Calculated properties

GGA-PBEsol gives Ca2SiGe3O10 [P-1] a longitudinal sound velocity v_l (polycrystalline) of 7.041 km/s, an aggregate shear-wave velocity V_S of 3.901 km/s and an elastic Debye temperature θ_D of 582.6 K.
PET-MAD-S 1.6 (machine-learned potential) predicts that ordered Cs₀.₇₅Rb₀.₂₅Au [No. 221] has a longitudinal sound velocity v_l (polycrystalline) of 1.801 km/s, an aggregate shear-wave velocity V_S of 1.041 km/s and an elastic Debye temperature θ_D of 96.63 K.